Au (space group Fm-3m), Cu migration by the vacancy mechanism, path: the lowest for long-range travel, on Au's site, paired with a vacancy of Au by PBEsol (remark: a rival form or path lies close; this method missed its lab check) => minimum eigenvalue of ΔP_ij = P_ij(saddle) − ⟨P_ij(ground state)⟩, averaged over orientations, P being the elastic dipole tensor (positive for expansion) 1.5 eV, middle principal value of the elastic dipole difference between the transition state and the orientational average of the ground state, positive for expansion 2.3 eV, max. principal value of the migration dipole tensor, transition state minus orientational average of the ground state (> 0 for expansion) 5.8 eV
IrF₆* dissociation to IrF₅* + F* on Al/Ir(111) with 11.6 Al atoms/nm², surface cell area 1.03 nm² by RPBE//rev-vdW-DF2 (remark: the surface itself rearranges; an adsorbed state may be short-lived; it may split as it lands; the search may have missed a lower arrangement of the layer; no saddle was found on the path; further bonds break past the saddle) => maximum energy along the proposed reaction path, relative to the adsorbed reactant 0.00 eV
aniline adsorbed on Si(100)-(2×1), with one NH2 and one H on each dimer, and every NH2 on the same side of the row, coverage 0.85 per nm², intact by ωB97M-V//r2SCAN+rVV10 (remark: not checked against measurements) => adsorption energy (negative if bound) -0.68 eV
SrTiO₃ with the perovskite structure, (111) film at +0.5% biaxial strain, space group Cc, pseudocubic axes a ≤ b ≤ c, single domain at 0 K and fixed strain by r2SCAN+rVV10 with PBEsol's Born charges and ε∞ (remark: this method missed its lab check; functionals disagree on how polar it is; seems to include a switch that may be irreversible; the cell is polar, so this may be a frozen ferroelectric's response; its symmetry isn't settled; r2SCAN+rVV10 missed a lab check of how strain shifts anatase's soft mode; omits the quantum motion that keeps real SrTiO3 non-polar) => polarisation response to a 1 MV/cm field normal to the film, in the more polarisable sense 33.37 μC/cm², capacitive energy density at 1 MV/cm (E ⊥ film plane, softer bias direction) 5.22 J/cm³
amorphous indium gallium zinc oxide with an atomic ratio of In:Ga:Zn = 2:1:2, O atom (of a hydroxyl; neighbours Zn at 1.96 Å (which has 3 O), Ga at 1.96 Å (5 O), Zn at 2.24 Å (5 O); H at 1.004 Å; 1.0 Å from the defect) at interstitial H (charge -1; as a hydroxyl; nearest metals Ga at 2.4 Å, Zn at 2.4 Å, Zn at 2.6 Å, Zn at 2.7 Å and Zn at 2.9 Å) by r2SCAN (remark: not checked against measurements; a learned potential made the glass; metals trap two of the electrons, and in HSE06 such forms are almost never as stable as charge +1; includes a lasting rearrangement of the glass; without the cell's charged background, about 0.2 eV higher per unit of positive charge; with the core hole its sign may differ) => initial-state ΔBE(O 1s) vs. the O mean in the defect-free film 0.12 eV, initial-state oxygen 1s core-electron binding energy minus that of the same atom without the defect 0.16 eV
gas-phase reaction [Lu(NH2)3]2 → 2 Lu(NH2)3 by a collision-limit estimate on CCSD(T)//PBE0-D3(BJ) (remark: not checked against measurements) => log10(k∞,max/s⁻¹) at 200 °C -12.4, log10(k∞,max/s⁻¹) at 300 °C -6.7, log10(k∞,max/s⁻¹) at 400 °C -2.7
one Au atom on a perfect InSe monolayer without a substrate by HSE06+rVV10 on r2SCAN+rVV10 geometries (remark: the same calculation in r2SCAN+rVV10 missed its lab check) => maximum binding energy over all sites, relative to the free atom (positive = bound) 1.95 eV
amorphous In-Zn-O with In:Zn = 1:5, O atom (bonded to 1 In and 3 Zn; 2.58 Å from the defect) at interstitial H (charge -1; as H on metal; nearest metals Zn at 1.6 Å, Zn at 1.7 Å, Zn at 2.4 Å, Zn at 2.6 Å and Zn at 3.1 Å) by r2SCAN (remark: not checked against measurements; a learned potential made the glass; usually not the lowest form at this charge; without the cell's charged background, about 0.2 eV higher per unit of positive charge; with the core hole its sign may differ) => initial-state ΔBE(O 1s) vs. the O mean in the defect-free film -0.65 eV, initial-state oxygen 1s core-electron binding energy minus that of the same atom without the defect -0.12 eV
SiI3CH2CHCH2 adsorbed on Si-terminated CoSi2(111) by detailed balance with unit sticking on rev-vdW-DF2 (remark: this method missed its lab check on binding energies) => log10(k_d/s⁻¹) for desorption at 200 °C 10.4, log10(k_d/s⁻¹) for desorption at 300 °C 12.0, log10(k_d/s⁻¹) for desorption at 400 °C 13.1
rhodium aluminide (RhAl) (space group Pm-3m), interstitial H (Hᵢ) diffusion, without tunneling correction, p(H₂) = 1 bar, dilute limit assumed, compound formation ignored by PBEsol + harmonic transition-state theory on rescaled r2SCAN geometries and vibrations (remark: not checked against measurements) => log10 permeability in atoms/(m·s) at 100 °C -1.6, log10 permeability in atoms/(m·s) at 400 °C 7.8, log10 permeability in atoms/(m·s) at 800 °C 12.2
Pca2_1 Hf₀.₅Zr₀.₅O₂(001) ferroelectric capacitor with CoSi₂(110) top and bottom electrodes in short circuit, 8 cation planes thick, ordered alloy, fluorite-type CoSi2 strained to fit the film, abrupt single-domain model, polarization counted from cubic fluorite, at the interface that the polarization points toward by r2SCAN+rVV10 (remark: not checked against measurements; the film reconstructed here) => number of contacts per unit area between film Zr and electrode Co atoms 5.0 per nm², shortest Zr(film)–Co(electrode) distance 2.46 Å, mean contact distance between the film's zirconium and the electrode's cobalt atoms 2.76 Å, number of contacts per unit area between film Zr and electrode Si atoms 8.8 per nm², shortest Zr(film)–Si(electrode) distance 2.75 Å, mean contact distance between the film's zirconium and the electrode's silicon atoms 2.99 Å
gaseous CrBr2, name: chromium dibromide by ωB97X-D3(BJ) => harmonic vibrational frequency of mode 1 of 3 (ascending order) 34 1/cm, harmonic vibrational frequency of mode 2 of 3 (ascending order) 241 1/cm, harmonic vibrational frequency of mode 3 of 3 (ascending order) 398 1/cm
anatase TiO₂(001) bearing 4.7 terminal OH groups per nm², after uptake of 4.7 HF per nm², 1.28 nm² surface cell by r2SCAN+rVV10 (remark: a rebuilt layer, which a real surface needn't reach) => average Bader atomic charge before the modification, for lifted surface O bonded to 1 of the added H -1.17 e, mean net Bader charge after modification, lifted surface O atoms bonded to 1 added H atoms -1.22 e
gas-phase reaction TiCp2Me2 + H2 → TiCpHMe2 + CpH by transition-state theory on ωB97M-V//PBE0-D3(BJ) (remark: not checked against measurements) => log10 k_eff (s⁻¹) per molecule at 100 Pa co-reactant pressure and 200 °C -19.2, log10 k_eff (s⁻¹) per molecule at 100 Pa co-reactant pressure and 300 °C -15.0, log10 k_eff (s⁻¹) per molecule at 100 Pa co-reactant pressure and 400 °C -12.0
short-circuited SrRuO₃/PbTiO₃/SrRuO₃ (001) capacitor with a tetragonal P4mm film and SrO-terminated electrodes, 17 cation-containing layers counted from one interface to the other in the polarization direction, TiO₂ facing the electrodes, film at -1% equibiaxial strain, cubic SrRuO₃ perovskite strained into registry with it, atomically abrupt, monodomain by r2SCAN+rVV10 (remark: not checked against measurements) => out-of-plane polar shift between the cation and anion sublattices at cation layer 1 0.23 Å, out-of-plane polar shift between the cation and anion sublattices at cation layer 2 0.23 Å, out-of-plane polar shift between the cation and anion sublattices at cation layer 3 0.21 Å, out-of-plane polar shift between the cation and anion sublattices at cation layer 4 0.23 Å, out-of-plane polar shift between the cation and anion sublattices at cation layer 5 0.21 Å, out-of-plane polar shift between the cation and anion sublattices at cation layer 6 0.23 Å
O-deficient site (V_O) with 2 F added, close to the a-Al₂O₃/a-InGaZn₄O₇ interface, depth in a-InGaZn₄O₇ = 6.4 Å, relative to interface 1 by r2SCAN (remark: one site in one model; shallow levels aren't counted) => stable charge q between the valence and conduction band edges of a-InGaZn₄O₇ 0.00 e
clean β2(2×4)-reconstructed GaAs(001), reaction SiH4(g) → SiH3* + H* (dissociative adsorption) at the two atoms of one dimer (bare As and bare As), top-dimer site, 2.55 nm² simulation cell by HSE06-D3(BJ)//r2SCAN+rVV10 (remark: not checked against measurements) => ΔE_ads before reaction (negative if bound) -0.47 eV, ΔE_rxn from the separated reactants to the product 0.39 eV
a-SiO₂ with a surface OH coverage of 4.1 per nm², reaction O-[C5H13O2Si]* + Hf(NEtMe)4 → O-Hf(NEtMe)3* + [C5H13O2Si]NEtMe (Hf(NEtMe)4 = tetrakis(ethylmethylamido)hafnium) at a full inhibitor layer of trimethoxy(propyl)silane (bound by Si(nPr)(OMe)3 + H* → SiC5H13O2* + CH4O; 2.8 per nm²), less one molecule per cell,, 1.45 nm² supercell by r2SCAN+rVV10 (remark: not checked against measurements; one patch of a glass that a learned potential made; the slab has a lower form) => ΔE‡ relative to the separated reactants 1.10 eV, E(adsorbed products) − E(separated reactants) 0.54 eV, reaction energy including product desorption, relative to the separated reactants -0.46 eV
gaseous CH3CCCCH, 10 Pa in 100 Pa of N2 by unimolecular rate theory on r2SCAN-D4//PBE0-D3(BJ) (remark: the same calculation in ωB97M-V missed its lab check on main-group rates; faster routes may be missing) => decadic logarithm of the maximum total rate coefficient for single-step unimolecular decomposition in s⁻¹ at 100 °C -29.5, decadic logarithm of the maximum total rate coefficient for single-step unimolecular decomposition in s⁻¹ at 200 °C -19.7, decadic logarithm of the maximum total rate coefficient for single-step unimolecular decomposition in s⁻¹ at 300 °C -13.2, decadic logarithm of the maximum total rate coefficient for single-step unimolecular decomposition in s⁻¹ at 400 °C -8.7, temperature where the upper bound to the summed rate of one-step unimolecular decomposition pathways equals 0.01 s⁻¹ 640 °C
m-hafnia, F atom occupying an O lattice site next to an O-site vacancy, charge -1, on the O site with 4 Hf at 2.14 to 2.25 Å and the O site with 3 Hf at 2.04 to 2.14 Å, atom: Hf with 5 O at 2.07 to 2.25 Å and 1 F at 2.22 Å, 1.9 Å from the defect by PBEsol ΔSCF on r2SCAN geometries (remark: such values missed their lab check, which had only other elements; the frozen core may make Hf's shifts 10 to 20% too large) => Hf 4f core-level shift relative to the perfect crystal -1.83 eV
gas-phase electron-impact dissociative ionization e + In(OAc)₂ → In(OAc)⁺ + OAc + 2e by r2SCAN-D4//ωB97X-D3(BJ) (remark: not checked against measurements) => thermochemical threshold E_th(0 K) 10.62 eV
the aqueous cleavage of the Si-N bond of Si(OSiH3)2(NH2)-NHSiH3 (a cluster model of silicon oxynitride) by F⁻, 3 further explicit waters, etchant at 1 mol/L, associative path by PBE0-D3(BJ)/SMD//B3LYP-D4 (remark: this method missed its lab check; in ωB97M-V/SMD it lies below a neighboring minimum, so is no barrier from that side) => Gibbs free energy change at 25 °C from the separated reactants to transition state 4 (H-transfer step) 50.3 kJ/mol, Gibbs free energy of TS5 (H transfer) relative to the separated reactants at 25 °C 60.2 kJ/mol
nonpolar o-phase (Pbcn) Hf₀.₅Zr₀.₅O₂ (111) film with 2 layers of metal ions and vacuum on both sides, hkl relative to a 4.9 Å × 5.7 Å × 5.2 Å cell, alternating Hf and Zr cation planes, unpassivated by r2SCAN on r2SCAN+rVV10 geometries (remark: not checked against measurements; the film left that phase as it relaxed, and what it became depends on the search) => surface excess energy per unit area relative to the parent crystal, averaged over both sides 1.290 J/m2, total energy relative to the bulk m-phase (P21/c) 1081.0 meV per cation, magnitude of the vacuum potential step across the slab 0.02 eV
bixbyite indium(III) oxide, F atom occupying an O lattice site, q = +1 by PBEsol => F–In distance (4th nearest In atom) 2.43 Å, F–In stretching force constant for the 4th nearest In atom 0.4 eV/Å²
Cu₃Al (space group Pmmn), exchange of a host Al atom with a neighboring Al vacancy, initial and final sites 3.63 Å apart, fractional Δr = (-0.5, -0.5, -0.33), lattice parameter a smaller than b by RPBE (remark: not checked against measurements) => energy barrier E_b 2.71 eV
tungsten (W) (space group Im-3m), isolated [111] nanowire with a diameter of 1.65 nm, made, periodic cell containing 37 atoms by r2SCAN => DOS at E_F 0.608 states/(eV atom)
barium-doped ZrO₂ in the polar Pca2_1 phase, Ba on 6.25% of cation sites with compensating V_O on 3.12% of O sites, zero stress, one Zr₃₀Ba₂O₆₂ SQS supercell, coherent switching, oxygen moving across the cation planes, Pbcm pathway by PBEsol (remark: not checked against measurements) => barrier height for polarization switching 114.6 meV per formula unit, reaction energy of polarization switching, E_final − E_initial, without dopant rearrangement 0.1 meV per formula unit, P_s along c (ΔP/2) 60.4 μC/cm²
oxygen vacancy defect in an amorphous Ta₂O₅ capacitor with top and bottom TiN(001) electrodes and 5.2 more oxygen atoms per nm², within the amorphous Ta₂O₅ layer, d = 10.5 Å from the electrode's outermost plane, interface 1, 2 Ta neighbours, 8.6×10¹³ cm^-2 by r2SCAN (remark: one site in one model; a lone defect's would differ; not checked against measurements) => formation energy at the Fermi energy of the electrode, using the O₂ molecule as the chemical potential reference 4.19 eV, E_scav of this O onto an interior N site of the electrode, that N pushed towards or into the interface (negative = favourable) 4.36 eV, oxygen scavenging energy of this site, with the O filling an existing N vacancy of the electrode (negative = favorable) -0.53 eV, relocation energy of oxygen from this site to the nearest interface (negative if favorable) 2.70 eV
gaseous Ru(dmae), name: (2-dimethylaminoethoxo)ruthenium by ωB97M-V//ωB97X-D3(BJ) (remark: a ground state's spin is unsure) => ruthenium 4d content of the orbital vacated by vertical electron removal 75 %, ruthenium 5s content of the orbital vacated by vertical electron removal 17 %, oxygen 2p content of the orbital vacated by vertical electron removal 4 %, rms radius of the hole orbital for vertical ionization 1.4 Å
combined attack of HF and H₃O⁺ in water that cleaves the Nb–N bond of the oxidized niobium nitride surface model NbO(OH)₂-NHNbO(OH)₂, route starting with metal binding of the new group, in 1 M pre-associated etchant with 3 extra explicit solvent waters by ωB97M-V/SMD//B3LYP-D4 (remark: this method missed its lab check; includes the metal's uptake of water; the metal may hold too few waters; forms with a further bridge, which can be much lower, were left out) => electronic energy ΔE of the prereaction complex referenced to the free reactants -157.0 kJ/mol, ΔE_elec of TS1 (Nb–F formation, H transfer) vs. separated reactants -147.6 kJ/mol, electronic energy, with respect to the isolated reactants, of the intermediate with the bond unbroken and a new group other than H2O bound to the metal centre -219.6 kJ/mol, electronic energy of TS2 (Nb-N bond cleavage) relative to the separated reactants -159.5 kJ/mol, electronic energy of the product complex relative to the isolated reactants -268.2 kJ/mol
nickel monoaluminide (NiAl) (space group Pm-3m), V_Ni–Br complex, Br with 8 Al and 6 Ni neighbors by r2SCAN+rVV10 on rescaled r2SCAN geometries (remark: not checked against measurements; the small cell strains the interstitial, raising its energy) => interstitial Br–vacancy binding energy without zero-point correction (positive = attractive) 4.01 eV, vacancy trap binding energy for the bromine interstitial (attraction positive, r2SCAN ZPVE included) 4.03 eV
*Al(CH₃CH(CH₂)CH₃)3 + *CoCl₂ → *Al(CH₃CH(CH₂)CH₃)3Cl + *CoCl step over the Al–Co-terminated CoAl (110) facet by rev-vdW-DF2 (remark: this method puts whole depositions too far uphill; the program warned about an electronic state) => energy change of the surface reaction, each species adsorbed on its own 0.02 eV